At the r2SCAN on r2SCAN+rVV10 geometries level, a surface Si atom (bonded to 2 Si and Ge, and to C of the adsorbate; 0.6 Å below the adsorbate-free surface's top heavy atom) beside intact adsorbed Ru(EtCp)2 on clean Si0.5Ge0.5(100)-p(2×2) with buckled dimers (surface coverage 0.82 nm⁻²) (remark: one random arrangement of the alloy; partly dissociated, with a bond stretched by over 18%) shows an initial-state Bader charge of Si (no core hole) of 0.54 e and an atoms-in-molecules (AIM) charge on Si with the core vacancy present and its charge counted of -0.53 e. At the r²SCAN level, a pair made of a silicon-on-nitrogen antisite and magnesium replacing silicon in beta-N4Si3 (charge +1, on the N site with 3 Si at 1.73 Å, atom: Si with 3 N at 1.88 to 2.02 Å, part of the defect) shows a ground-state partial charge on silicon from Bader analysis of 1.52 e and a Si Bader charge variation ΔQ with respect to the perfect lattice of -1.56 e.